DFT results

Compound  Symmetry  Case  Theory  Remark  Result
monoclinic Sc2GeSiO7  Cm  -  optB86b-vdW  doubtful  harmonic mean of the directional hole effective masses 2.862 m_e
monoclinic Zr2Se3S  P21  -  r2SCAN+D3(BJ)  -  harmonic mean of the directional hole effective masses 0.429 m_e; excess enthalpy over a mechanical mixture of P21/c ZrS2 and P21/c ZrSe2 12.47 meV/atom
CdZnCl2Br2  Cm  -  PBE+D3(BJ)  -  harmonic mean of the directional hole effective masses 1.133 m_e
rhombohedral Na2Sr6BiSbO12  R-3  -  PBE+D4  doubtful  harmonic mean of the directional hole effective masses 2.453 m_e
orthorhombic HfZr2N4  Imma  -  DFT-PBEsol  doubtful  harmonic mean of the directional hole effective masses 0.614 m_e
2H-WSSe  P63mc  sheet, 1 layer  GLLB-SC  -  harmonic mean of the directional hole effective masses 0.460 m_e
HfSn2S6  C2/m  -  PBE+D3(BJ)  -  harmonic mean of the directional hole effective masses 0.546 m_e
Cd3CoSe2S2  Amm2  -  DFT-PBE  doubtful: the gap is so narrow that the bands may be inverted  harmonic mean of the directional hole effective masses 0.317 m_e